CsNa2Bi [P-3m1, No. 164] was studied in r2SCAN+rVV10, where its number of electrons in occupied 5p states per Cs atom equals 6.0, its DOS-weighted average of E − E_VBM over occupied Cs 5p states equals -9.94 eV, its number of electrons in occupied 6s states per Bi atom equals 1.8, its DOS-weighted average of E − E_VBM over occupied Bi 6s states equals -9.25 eV, its number of electrons in occupied 6p states per Bi atom equals 4.7 and its DOS-weighted average of E − E_VBM over occupied Bi 6p states equals -0.68 eV. Within r2SCAN+U, TaMoO4 [Cmmm, No. 65] is found to have a number of electrons in occupied 5d states per Ta atom of 2.3, a DOS-weighted average of E − E_VBM over occupied Ta 5d states of -5.61 eV, a number of electrons in occupied 4d states per Mo atom of 4.0, a DOS-weighted average of E − E_VBM over occupied Mo 4d states of -2.80 eV, a number of electrons in occupied 2p states per O atom of 4.9 and a DOS-weighted average of E − E_VBM over occupied O 2p states of -4.30 eV. LiAc2IrO6 [P21/c] was studied in r²SCAN, where its number of electrons in occupied 6d states per Ac atom equals 1.0, its barycentre of the filled part of the Ac 6d band referenced to the Fermi energy equals -4.10 eV, its number of electrons in occupied 5f states per Ac atom equals 0.4, its barycentre of the filled part of the Ac 5f band referenced to the Fermi energy equals -3.73 eV, its number of electrons in occupied 5d states per Ir atom equals 6.3 and its barycentre of the filled part of the Ir 5d band referenced to the Fermi energy equals -4.75 eV. Sc6Ru5Pd [Immm] was studied in r²SCAN, where its number of electrons in occupied 3d states per Sc atom equals 1.8, its barycentre of the filled part of the Sc 3d band referenced to the Fermi energy equals -1.89 eV, its number of electrons in occupied 4d states per Ru atom equals 7.6, its barycentre of the filled part of the Ru 4d band referenced to the Fermi energy equals -1.71 eV, its number of electrons in occupied 4d states per Pd atom equals 9.3 and its barycentre of the filled part of the Pd 4d band referenced to the Fermi energy equals -3.60 eV.